Simulation summary

adsorbate-free wurtzite-type ZnO(101̄0), surface Zn atom (bonded to 3 O, and to F of the adsorbate; level with the adsorbate-free surface's top heavy atom; Zn-O 1.89 to 2.02 Å, Zn-adsorbate F 2.07 Å) beside reacted HF (split into F (on Zn) and H (on O)), adsorbate coverage of 0.75 per nm²; PBEsol ΔSCF on r2SCAN+rVV10 geometries (remark: its lab check passed, but had no case like this; its calibration, in a metal, may not carry over; other products may be lower); Zn 2p3/2 BE (vs. E_vac of the adsorbate-free surface, one-point calibration to experiment) 1026.30 eV